* a-SiO₂ with a surface OH coverage of 4.1 per nm², WCl5 adsorbed on a full inhibitor layer of bis(dimethylamino)dimethylsilane (bound by SiMe2(NMe2)2 + H* → SiC4H12N* + C2H7N; 2.1 per nm²), less one molecule per cell,, 1.45 nm² slab cell, gas phase at 10 Pa: transition-state theory on optB88-vdW//r2SCAN+rVV10 (remark: not checked against measurements; a better pose may have been missed; one patch of a glass that a learned potential made; the reference layer relaxed to a lower form; the slab has a lower form; with estimated vibrations) log₁₀ of the equilibrium fractional surface coverage of the undissociated molecule at 400 °C, reactions excluded -6.6
* clean Ru(0001), reaction CoCp(CO)2 → C7H4CoO2* + H* (by C-H scission; CoCp(CO)2 = dicarbonyl(cyclopentadienyl)cobalt) at a full inhibitor layer of butanethiol (bound by BuSH → C4H9S* + ½ H2; 5.7 per nm²), 1.57 nm² slab cell, gas phase at 10 Pa: transition-state theory on rev-vdW-DF2//r2SCAN+rVV10 (remark: not checked against measurements; a higher saddle may lie on the way; an unconfirmed saddle; assumes that the H is carried off; the inhibitors move aside, over an unknown barrier; with estimated vibrations) log10 of the net turnover frequency in s⁻¹ at 150 °C, neglecting competing reactions -35.5, log10 of the net turnover frequency in s⁻¹ at 250 °C, neglecting competing reactions -29.1, log10 of the net turnover frequency in s⁻¹ at 350 °C, neglecting competing reactions -24.6
* atomic Ru incorporated interstitially in silicon-rich a-SiN:H ([H] = 13 at.%), q = +2, E_F = E_g/2 above the VBM, average of the lowest-energy sites of all cells: r2SCAN (remark: not checked against measurements; the glass is a bond-switching model) incorporation energy with respect to bulk Ru 2.80 eV, dissolution energy with respect to a free Ru atom -3.48 eV
* a-HfO₂ with a surface OH coverage of 6.7 per nm², reaction [C4H4N]* + HfCl4 → Cl* + [C4H4N]HfCl3 at a full inhibitor layer of pyrrole (bound by pyrrole + OH* → C4H4N* + H2O; 3.3 per nm²), less one molecule per cell,, 1.19 nm² slab cell, gas phase at 10 Pa: transition-state theory on rev-vdW-DF2//r2SCAN+rVV10 (remark: not checked against measurements; from a constrained structure, not a true saddle; in the adsorbed product the ligand only bridges to the surface; one patch of a glass that a learned potential made; the products lie above the transition state; the separated products may be too high; with estimated vibrations) log10 of the net turnover frequency in s⁻¹ at 150 °C, neglecting competing reactions -2.4, log10 of the net turnover frequency in s⁻¹ at 250 °C, neglecting competing reactions 1.2, log10 of the net turnover frequency in s⁻¹ at 350 °C, neglecting competing reactions 3.1
* orthorhombic TiSi₂ (Fddd), Sn_{Ti}, chemical potentials bounded by the elemental phases or spontaneous vacancy formation, competing compounds not considered: PBEsol on r2SCAN geometries (remark: not checked against measurements) E_sol(Sn), Ti-rich, μ_Sn = E_bulk(Sn) 4.62 eV, E_sol(Sn), Si-rich, μ_Sn = E_bulk(Sn) 2.61 eV
* intralayer interstitial O_i in unsupported monolayer BiOCl: dielectric-dependent range-separated hybrid r2SCAN (remark: the same atoms are lower as another defect; one charge is never the lowest in HSE06 (negative U); a charge is only barely stable; such values missed their lab check) charge-state transition level (+1/+2) referenced to the VBM 1.11 eV, charge-state transition level (+1/+2) under the CBM 3.82 eV, ε(+2/+1) − E_vac -7.70 eV, charge-state transition level (0/+1) referenced to the VBM 1.20 eV, charge-state transition level (0/+1) under the CBM 3.73 eV, ε(+1/0) − E_vac -7.61 eV
* alpha-La, relaxed using the r2SCAN functional: r2SCAN + spin-orbit coupling (remark: the structure isn't fully relaxed; the lattice has imaginary phonons at 295 K in one or more functionals) average Fermi velocity 3.85 ×10⁵ m/s
* symmetrical tilt grain boundary (101̄3)[12̄10] in hcp osmium: r2SCAN (remark: not checked against measurements) interfacial work of separation 6.88 J m⁻²
* shorted capacitor of wurtzite Al0.67Sc0.33N (0001) on Ti-ended TiN(111) and under Ru(0001), 8 cation planes thick, ordered alloy with zigzag chains of the rarer cation, rock-salt TiN and hcp Ru strained to fit the film, abrupt single-domain model, polarized away from the top interface: LDA on r2SCAN+rVV10 geometries (remark: not checked against measurements; the bottom electrode is strained by up to 5.6%) electric field across the film thickness (negative when opposing the polarisation) 0.5 MV/cm
* Ca-doped wurtzite Zn₀.₆₇Mg₀.₃₃O with Ca on 8.33% of cation sites, σ = 0, single SQS configuration, Zn₂₈Mg₁₆Ca₄O₄₈: r2SCAN+rVV10 (remark: not checked against measurements) thickness-extensional coupling factor squared, k_t² 17.8 %
* reaction of HF with SiH(SiH₃)₂(OSiH₃) in water to give SiF(SiH₃)₂(OSiH₃) and H₂, non-ionized species at 1 mol·L⁻¹ in pure water, solvent not modeled explicitly: DLPNO-CCSD(T)/CBS//B3LYP-D4 plus ωB97M-V/SMD solvation (remark: checked against only a few measurements; the continuum hydrates HF too weakly) G(products) − G(reactants) at 25 °C -103.2 kJ/mol
* rutile TiO₂ (P4₂/mnm), nearest-neighbor Hᵢ–Hᵢ pair, charge 0, spin 1, about C1 symmetry, nucleus: Ti with 6 O at 1.99 to 2.04 Å, 5.46 Å from the atom with the most spin: DD-PBE0 on HSE06 geometries (remark: hardly checked against measurements for such a metal; the orbital term is left out, and may be large) ⁴⁷Ti anisotropic hyperfine coupling b (A∥ = a + 2b) 5.20 MHz
* one Ir atom on suspended single-layer 1T-PtS₂ with a closest-spaced pair of V_S, one per face, at the transition state for crossing the sheet: r2SCAN+rVV10 ΔE_def(sheet) 3.66 eV
* reaction Ta(CH₃)₃Cl₂(g) + Si₂H₆(g) → Ta(SiH₃)(CH₃)₃Cl(g) + SiH₃Cl(g): r2SCAN-D4//ωB97X-D3(BJ) (remark: not checked against measurements) activation enthalpy at 298 K relative to the separated reactants on the singlet surface 177.1 kJ/mol
* diamond cubic Si (Fd3̄m), nearest-neighbor Pt_{Si}–Sn_{Si} pair, total magnetization (μB): 0 for q = 0, 1 for q = -1: HSE06 (remark: the spin is unsure; such energies were too low in their lab check) Franck-Condon photoionization energy for electron release from charge -1 0.27 eV, vertical emission energy for radiative hole capture at charge state -1 0.87 eV, E_opt (vertical), hole photoionization to the valence band from charge 0 1.10 eV
* gaseous CoCl2(NHMe2): ωB97M-V//PBE0-D3(BJ) energy of the broken-symmetry doublet relative to the quartet 70.8 kJ/mol
* bare RuAl(110), surface Ru atom (bonded to H, 6 Al and 4 Ru, and to C of the adsorbate; level with the adsorbate-free surface's top heavy atom) beside reacted HfCp(NMe2)3 (split into C11H22HfN3 (on Al and Ru) and H (on Ru)), coverage 1.00 per nm²: RPBE ΔSCF on r2SCAN+rVV10 geometries (remark: its lab check passed, but had no case like this; other products may be lower) Ru 3d5/2 core-level shift with respect to the substrate line -0.03 eV
* formation of IrH₂(SiH₃)(CO)₃ from IrH(CO)₃ and SiH₄ by gas-phase oxidative addition: ωB97X-D3(BJ) q_Hirshfeld(Ir) in the first reactant -0.10 e, Si–H bond length (reacting bond, second reactant) 1.48 angstrom, Mayer bond order of the reacting Si-H bond in the second reactant 0.96, q(Si) (Hirshfeld, second reactant) 0.29 e
* SiN(CH₃)₂/Mo(111) adsorption system: rev-vdW-DF2 (remark: this method missed its lab check) formation energy referenced to gas-phase CH₄, NH₃, SiH₄ and H₂ -0.98 eV
* amorphous In-Ga-Zn oxide (In:Ga:Zn = 1:1:4), In atom (neighbours O at 2.07, 2.08, 2.10, 2.15 and 2.19 Å; nearest metal Ga at 2.86 Å; 2.41 Å from the defect) at an O vacancy (charge +1; the missing O was bonded to 1 In and 3 Zn; nearest metals Zn at 1.7 Å, Zn at 1.7 Å, Zn at 1.9 Å, In at 2.4 Å and Ga at 3.6 Å): HSE06 on r2SCAN geometries (remark: a learned potential made the glass; this form is never the stable one in HSE06) s-projected atomic spin population (PAW sphere) -0.002 electrons, atomic p spin population (PAW sphere) -0.001 electrons, d-projected spin population within the atomic PAW sphere 0.002 electrons
* TiAl (P4/mmm), free-standing 1.02 nm thick (001) film, indices of the four-atom cell, 5 atomic layers, both faces Al-terminated: r2SCAN (remark: not checked against measurements) per-atom excess energy E_exc vs. bulk (0 K, extra atoms vs. Al metal) 0.269 eV per atom, surface energy per nominal area at 0 K (excess atoms referenced to Al metal) 1.36 J m⁻²
* hydrogenated amorphous silicon nitride (SiN:H) with 20% H (modelled as Si44N62H26), reaction Si-H + H2O → Si-OH + H2 of one molecule with one Si-H bond, at one 1.48 Å bond picked as typical, with the attacked Si bonded to H at 1.48, N at 1.73, N at 1.74 and N at 1.81 Å, and the leaving H to 1 Si: rev-vdW-DF2 on r2SCAN+rVV10 geometries (remark: barely checked against measurements; the glass is a bond-switching model; probably about 0.2 eV too low, to judge by coupled cluster on molecules) relative TS energy ΔE_TS (w.r.t. the gas-phase reactant and guest-free glass) 1.73 eV, reaction barrier measured from the molecule's most stable state beside the bond 2.28 eV
* gas-phase EI fragmentation pathway WO₂I₂ + e⁻ → WO₂I + I⁺ + 2e⁻: B2GP-PLYP-D3(BJ)//ωB97X-D3(BJ) (remark: not checked against measurements; includes a large, rough spin-orbit shift) 0 K thermochemical limit for the reaction 13.79 eV
* SiHN(C(CH₃)(NCH(CH₃)₂))(CH(CH₃)₂)* → iPr-amd* + SiH* on the Co/Si-terminated CoSi(100) surface, iPr-amd: N,N'-diisopropylacetamidinate: harmonic transition-state theory on RPBE//rev-vdW-DF2 lg(k_fwd/s⁻¹) at 200 °C 11.9, lg(k_fwd/s⁻¹) at 300 °C 12.0, lg(k_fwd/s⁻¹) at 400 °C 12.2, log10 of the site-normalized backward rate constant in s⁻¹ at unit coverages, 300 °C 7.2
* single Ca atom on freestanding pristine monolayer 1T-SnS₂: RPBE on r2SCAN+rVV10 geometries (remark: the same calculation in r2SCAN+rVV10 missed its lab check) −ΔE_ads at the most stable site, relative to the free atom 4.30 eV, E_TS − E_free atom for penetration through the sheet -1.76 eV
* Ti-doped polar orthorhombic Hf₀.₅Zr₀.₅O₂ (Pca2₁) with Ti on 9.38% of cation sites, zero stress, single Zr₁₅Hf₁₄Ti₃O₆₄ SQS, homogeneous polarization switching via Pbcm, O ions crossing the cation planes: r2SCAN (remark: not checked against measurements) barrier height for polarization switching 145.8 meV per formula unit, energy of the switched state referenced to the as-built state, dopants staying on the same sites 1.4 meV per formula unit, P_s = ΔP/2 along the c axis 74.9 μC/cm2
* a-In-Ga-Zn-O (In:Ga:Zn = 2:1:3) containing an H_i defect: DD-PBE0 (remark: a learned potential made the glass; the activation energy is too high, to judge by measurements) sample-to-sample standard deviation of the long-range migration barrier out of the deepest site, charge state +1 0.14 eV
* tetragonal WSi₂ (I4/mmm), C11b-type structure, compressive loading in the [001] direction, uniaxial stress state: r2SCAN strain energy at 12% compressive strain 478.5 meV per atom, strain energy at 14% compressive strain 685.1 meV per atom, strain energy at 16% compressive strain 933.4 meV per atom
* Ce-doped polar orthorhombic Hf₀.₅Zr₀.₅O₂ (Pca2₁) with Ce on 3.12% of cation sites, σ = 0, single SQS configuration, Zr₁₆Hf₁₅CeO₆₄: PBEsol (remark: not checked against measurements) Hill bulk modulus, B_H 213 GPa, isotropic aggregate shear modulus, (G_V + G_R)/2 106 GPa
* an adlayer of NO on Rh(111), 1.01 nm² cell: r2SCAN+rVV10//rev-vdW-DF2 (remark: the slab's lower magnetic state isn't used) coverage-averaged adsorption energy at 12.9/nm², per adsorbate, negative when stable -2.31 eV, coverage-averaged adsorption energy at 15.9/nm², per adsorbate, negative when stable -1.97 eV
* CH3N(CH3)CH2CHNCH3 adsorbed on Si-terminated CoSi2(111): rev-vdW-DF2 d(N_ads–Si_surf), shortest 1.75 angstrom, d(C_ads–Co_surf), shortest 2.10 angstrom, d_max(C-N) within the adsorbate 1.49 angstrom, r(C–C) within the adsorbate 1.53 angstrom
* amorphous phase of In-Ga-Zn-O with 4:2:3 cation stoichiometry, O atom (bonded to 1 In, 2 Ga and 1 Zn; 3.03 Å from the defect) at interstitial H (charge +1; as a hydroxyl; nearest metals Zn at 2.5 Å, Zn at 2.5 Å, In at 2.5 Å, Ga at 2.8 Å and Ga at 2.8 Å): HSE06 on r2SCAN geometries (remark: such values missed their lab check; a learned potential made the glass) electric quadrupole coupling constant C_Q of the O-17 nucleus 2.87 MHz